r²SCAN ΔSCF on r²SCAN+rVV10 geometries run on silanol-terminated SiO₂ (α-cristobalite, (101) face) with 4.9 single ≡Si–OH sites per nm², N atom (in C6H18HfMgN3O; bonded to 2 C and Hf; one of 2 alike) of the adsorbed product of the step Mg-O-H* + Hf(NMe2)4 → Mg-O-Hf(NMe2)3* + HNMe2 (earlier: MgCp2 binds at O-H and loses Cp as CpH, then H2O replaces the grafted group's Cp with OH, releasing CpH), at a coverage of 0.61/nm² (remark: its lab check passed, but had no case like this; the product may have lower forms) finished: core-level N 1s binding energy (from the vacuum level of the adsorbate-free surface, calibrated to one measured line) = 403.51 eV
LDA run on cadmium-doped Hf₀.₅Zr₀.₅O₂, monoclinic P21/c polymorph, 3.12% cation-site substitution, 1.56% of O sites vacant as compensation, zero stress, one Zr₁₆Hf₁₅CdO₆₃ special quasirandom structure (SQS) (remark: not checked against measurements) finished: mean optical permittivity = 5.11
B2GP-PLYP-D3(BJ)//ωB97X-D3(BJ) run on the gas-phase dissociative electron attachment e⁻ + ZnMe2(NHMe2) → ZnMe(NHMe2) + CH3⁻ (remark: not checked against measurements) finished: thermochemical threshold energy at 0 K = 3.15 eV
r²SCAN+rVV10//rev-vdW-DF2 run on adsorbed I atom on the mixed Al–Ni termination of NiAl(110) in the presence of preadsorbed Cl (7.5 atoms nm⁻²), 0.94 nm² of surface per periodic cell (remark: the same calculation in rev-vdW-DF2 missed its lab check on clean surfaces) finished: adsorption energy (negative if bound) = -2.87 eV, change in adsorption energy from the clean surface (positive if weaker) = 0.03 eV
CCSD(T)//ωB97X-D3(BJ) run on reaction SiHCl₂I(g) → SiHClI(g) + Cl(g) (remark: not checked against measurements) finished: bond dissociation energy at 0 K = 4.59 eV
rev-vdW-DF2 run on Co(iPr-dad)2 adsorbed on Co/Si-terminated CoSi(100), iPr-dad: 1,4-diisopropyl-1,4-diazabutadiene (remark: an adsorbed state has a lower form, perhaps behind a barrier) finished: shortest bond from adsorbate H to surface Co = 1.82 Å, shortest bond from adsorbate N to surface Si = 2.05 Å, shortest bond from adsorbate C to surface Co = 2.03 Å, longest C-C bond length within the adsorbate = 1.53 Å, longest Co-N bond length within the adsorbate = 1.97 Å, longest C-N bond length within the adsorbate = 1.50 Å
r²SCAN+rVV10 run on wurtzite GaN with Y on 8.33% of the cation sites, (0001) film at +1% biaxial strain, one quasi-random Ga44Y4N48 cell, single domain (remark: not checked against measurements) finished: piezoelectric constant e33 = 1.28 C/m², piezoelectric constant e31 = -0.43 C/m², piezoelectric constant e15 = -0.26 C/m², piezoelectric constant e31,f of a clamped film = -0.85 C/m²
r²SCAN+rVV10 run on perovskite LaAlO3, (001) film at +3% biaxial strain, space group Imma, pseudocubic axes a ≤ b (remark: this method missed its lab check; r2SCAN+rVV10 missed a lab check of how strain shifts anatase's soft mode) finished: soft-mode frequency along a = 141 cm-1, soft-mode frequency along b = 141 cm-1, soft-mode frequency along c = 171 cm-1, soft-mode share of the ionic permittivity along a = 0.49, soft-mode share of the ionic permittivity along b = 0.49, soft-mode share of the ionic permittivity along c = 0.80
r2SCAN run on WSi₂ (tungsten disilicide) [I4/mmm], free-standing 0.44 nm diameter [001] nanowire, 9 atoms per unit cell, composition W₃Si₆ (remark: not checked against measurements; partly reconstructed from the ideal cut; magnetic here, unlike the bulk, perhaps spuriously) finished: excess energy over the bulk crystal (0 K) = 1.810 eV/atom, excess energy per nominal surface area (0 K) = 2.40 J/m²
rev-vdW-DF2//r²SCAN+rVV10 run on bare MgO(100), reaction Mg* + CH3COOH(g) → Mg(CH3COO)* + H* (on O) at a top Mg atom (originally bonded to 5 O), 1.41 nm² cell (remark: not checked against measurements) finished: reaction energy of the ligand's uptake = -1.35 eV
HSE06 (partly with r²SCAN force constants) + T-matrix and Boltzmann transport run on GaN (gallium(III) nitride), B at the Ga position, with 1 × 10²⁰ cm⁻³ of charge-neutral defects (remark: the same calculation in r2SCAN missed its lab check; from a small supercell, whose images affect the defect strongly) finished: mean phonon-defect scattering rate (1 THz) = 0.046 ns⁻¹, mean phonon-defect scattering rate (1.5 THz) = 0.23 ns⁻¹, mean phonon-defect scattering rate (2 THz) = 0.70 ns⁻¹, mean phonon-defect scattering rate (3 THz) = 3.4 ns⁻¹, mean phonon-defect scattering rate (4 THz) = 11 ns⁻¹, mean phonon-defect scattering rate (6 THz) = 52 ns⁻¹
scalar-relativistic r²SCAN run on isolated neutral Se–Pt atom pair, pair energy minus the sum of the isolated-atom energies, lowest state found (remark: not checked against measurements) finished: interaction energy (0.8 Å apart) = 553.5 eV, interaction energy (0.9 Å apart) = 340.7 eV, interaction energy (1 Å apart) = 211.2 eV
ωB97M-V//r²SCAN+rVV10 run on OH-terminated amorphous Al₂O₃ (7.2 OH nm⁻²), bis(tert-butylimido)bis(dimethylamido)molybdenum adsorbed on a full inhibitor layer of butylphosphonic acid (bound by BuPO3H2 + OH* → PC4H10O3* + H2O; 5.4 per nm²), cell footprint 1.11 nm² (remark: not checked against measurements; crowded by its periodic images; one patch of a glass that a learned potential made; the reference layer relaxed to a lower form; the slab has a lower form) finished: molecular adsorption energy (negative if bound) = -0.91 eV
scalar-relativistic r²SCAN run on an isolated pair of neutral Ni and Tl atoms, lowest electronic state found, spin-unrestricted finished: net number of unpaired spins (0.8 Å apart) = 1, net number of unpaired spins (0.9 Å apart) = 3, net number of unpaired spins (1 Å apart) = 3, net number of unpaired spins (1.1 Å apart) = 3, net number of unpaired spins (1.2 Å apart) = 1, net number of unpaired spins (1.3 Å apart) = 1
ωB97M-V//ωB97X-D3(BJ) run on gas-phase dissociation Sn(SiMe3)Cl3⁻ → SnCl3 + SiMe3⁻ (remark: not checked against measurements) finished: dissociation energy at 0 K = 3.82 eV
r²SCAN+rVV10 run on amorphous HfO2 with 6.7 OH per nm², reaction [I]* + HfCl4 → Cl* + [I]HfCl3* at a full inhibitor layer of iodoethane (bound by EtI → C2H5* + I*; 1.7 per nm²), less one molecule per cell,, 1.19 nm² cell (remark: not checked against measurements; in the adsorbed product the ligand only bridges to the surface; one patch of a glass that a learned potential made) finished: reaction energy (from the separated reactants to the adsorbed products) = -1.84 eV